Calculated properties

According to DFT (r2SCAN), Ge substituting for Mn in L12 MnPt3 (Pm-3m) (1 in 8) has a D(E) averaged from about 0.4 eV below to about 0.4 eV above EF of 0.674 states/eV per atom, a DOS spin polarization near EF of 15.08 %, a net spin magnetization integrated over the cell of 33.34 Bohr magnetons and a maximum local spin moment of 4.162 Bohr magnetons.

At the LDA+U level, the Mg_Zn defect in Cu₆ZnO₈ (Fm3̄m, #225) (substitution level 1/4) shows a D(E) averaged from about 0.4 eV below to about 0.4 eV above EF of 0.443 states/eV per atom.

According to rVV10, the Br_I defect in Na₂TcI₆ (R3̄, #148) (substitution level 1/24) has a ΔE_sub of -0.34 eV.

At the SCAN+rVV10 level, the Hᵢ (q = 0) defect in BaSbAsO₆ (P312, #149) (27-atom simulation cell) shows a net spin magnetization integrated over the cell of 1 Bohr magnetons and a maximum local spin moment of 0.253 Bohr magnetons.

At the DFT (r2SCAN) level, the Al_W (q = 0) defect in WFe₄Al (F4̄3m, #216) (24-atom simulation cell) shows a D(E) averaged from about 0.4 eV below to about 0.4 eV above EF of 0.631 states/eV per atom, a DOS spin polarization near EF of 7.93 %, a net spin magnetization integrated over the cell of 32.75 Bohr magnetons and a maximum local spin moment of 2.307 Bohr magnetons.

At the hybrid DFT (HSE06) level, the Cl_Br (q = 0) defect in ordered CsCl₀.₇₅Br₀.₂₅ (I4/mmm, #139) (32-atom simulation cell) shows a calculated largest eigenvalue gap in the neighborhood of the Fermi level of 5.871 eV and a calculated HOMO-LUMO energy gap ΔEHL of 5.871 eV.

At the DFT-PBEsol level, HfTiSi (Pnma, #62) shows an elastic Debye temperature θD of 385.5 K.

According to r²SCAN+rVV10, LiCrGe₂O₆(0 1 0) (C2/c, #15) (8.5 Å slab) has a total magnetic moment per atom of 0.30 μ_B/atom.